Simulation summary

Task: estimate the PBEsol ΔSCF on r2SCAN+rVV10 geometries result for an N atom (in C16H41HfN4; bonded to 2 C and Hf; N-C 1.46 Å, N-Hf 2.01 Å) of reacted Hf(NEt2)4 (turned into C16H41HfN4 (with H from the slab, on O)) on SiO<sub>2</sub> (amorphous, 4.1 surface OH per nm²) (surface coverage 0.34 nm⁻²) (remark: its lab check passed, but had no case like this; one small patch, and a learned potential made the glass; the surface is metastable, as it has a lower form; other products may be lower).
Answer: core-level N 1s binding energy (from the vacuum level of the adsorbate-free surface, calibrated to one measured line) 403.02 eV

Q: What does r2SCAN ΔSCF on r2SCAN+rVV10 geometries give for a surface N atom (bonded to 2 Si; level with the surface's top heavy atom; one of 6 alike) of bare (10-10) β-Si<sub>3</sub>N<sub>4</sub> (remark: its lab check passed, but had no case like this)?
A: The core-level N 1s binding energy (from the vacuum level, calibrated to one measured line) is 400.91 eV, the core-level N 1s binding-energy shift (relative to the substrate's own line) is -2.60 eV, the initial-state part of the N 1s shift (relative to the substrate's own line) is -2.56 eV and the final-state (screening) part of the N 1s shift (relative to the substrate's own line) is -0.04 eV.